First-principles data

We ran DFT-r2SCAN on L10 PdAg and found that its ab-plane electron-phonon resistivity at 300 K is 2.090 uOhm cm, its e-ph resistivity at 300 K (I ∥ c) is 2.001 uOhm cm, its electron-phonon mass enhancement parameter λ is 0.109 and its mean free path of electrons at 300 K is 54.83 nm. We ran DFT-r2SCAN on rock-salt titanium(IV) carbide (uniaxially strained by -1.5% along [111]) and found that its ab-plane electron-phonon resistivity at 300 K is 12.04 uOhm cm, its e-ph resistivity at 300 K (I ∥ c) is 10.89 uOhm cm, its electron-phonon mass enhancement parameter λ is 0.208 and its mean free path of electrons at 300 K is 23.06 nm. Experimentally, unstrained TiC (Fm-3m) has a resistivity of 52 μΩ cm. Experimentally, unstrained TiC (NaCl type, Fm-3m) has a resistivity of 50 μΩ cm. We ran DFT-PBEsol on metallic silver (Ag) in Fm3̄m ((001) in-plane biaxial strain of +0.75%) (remark: doubtful: the k-mesh, or the interpolation on it, may be too coarse) and found that its ab-plane electron-phonon resistivity at 300 K is 1.644 uOhm cm, its e-ph resistivity at 300 K (I ∥ c) is 1.643 uOhm cm, its electron-phonon mass enhancement parameter λ is 0.122 and its mean free path of electrons at 300 K is 52.49 nm. Measurements on unstrained Ag (Fm-3m) find a resistivity of 1.59 μΩ cm (bulk) and an electron–phonon coupling constant of 0.13 (recommended thermodynamic lambda). Measurements on unstrained Ag (fcc, Fm-3m) find a resistivity of 1.6 μΩ cm (293 K). We ran DFT-r2SCAN on rock-salt yttrium monosulphide in Fm3̄m ((001) in-plane biaxial strain of +0.8%) and found that its ab-plane electron-phonon resistivity at 300 K is 29.97 uOhm cm, its e-ph resistivity at 300 K (I ∥ c) is 26.95 uOhm cm, its electron-phonon mass enhancement parameter λ is 0.811 and its mean free path of electrons at 300 K is 3.594 nm. When NiAs-type SnCu (biaxially strained by +2.4% in the (0001) plane, cell otherwise fixed) is calculated with DFT-PBEsol, the ab-plane electron-phonon resistivity at 300 K is 6.004 uOhm cm, the e-ph resistivity at 300 K (I ∥ c) is 8.274 uOhm cm, the electron-phonon mass enhancement parameter λ is 0.382 and the mean free path of electrons at 300 K is 14.21 nm. When γ-molybdenum monocarbide (at 10 GPa) is calculated with DFT-PBEsol, the ab-plane electron-phonon resistivity at 300 K is 6.510 uOhm cm, the e-ph resistivity at 300 K (I ∥ c) is 7.604 uOhm cm, the electron-phonon mass enhancement parameter λ is 0.169 and the mean free path of electrons at 300 K is 25.31 nm. In experiments on MoC (hexagonal) at ambient pressure, the resistivity is 50 μΩ cm. In experiments on MoC (phase not stated) at ambient pressure, the resistivity is 49 μΩ cm (293 K) and the electron–phonon coupling constant is 0.67. When Ta3HfC4 in P4/mmm (on the lattice of Ta3TiC4) is calculated with DFT-PBEsol, the ab-plane electron-phonon resistivity at 300 K is 16.05 uOhm cm, the e-ph resistivity at 300 K (I ∥ c) is 13.51 uOhm cm, the electron-phonon mass enhancement parameter λ is 0.625 and the mean free path of electrons at 300 K is 5.989 nm. We ran DFT-PBEsol on Hf₂CN in P4/mmm and found that its ab-plane electron-phonon resistivity at 300 K is 12.01 uOhm cm, its e-ph resistivity at 300 K (I ∥ c) is 10.47 uOhm cm, its electron-phonon mass enhancement parameter λ is 0.426 and its mean free path of electrons at 300 K is 10.37 nm.